Calculated properties

A surface Ru atom (bonded to 9 Ru, and to C of the adsorbate; 0.2 Å above the adsorbate-free surface's top heavy atom; one of 2 alike) beside the adsorbed product of the step W(CO)6 → W(CO)5* + CO* on bare Ru(0001) (coverage 0.99 per nm²) was studied in r2SCAN on r2SCAN+rVV10 geometries (remark: the product may have lower forms), where its ground-state partial charge on Ru from Bader analysis equals 0.10 e, its Ru Bader charge (core-hole state, incl. hole charge) equals -0.19 e and its full span of initial-state Ru 3d5/2 XPS shifts within the set of like atoms (highest − lowest) equals 0.06 eV.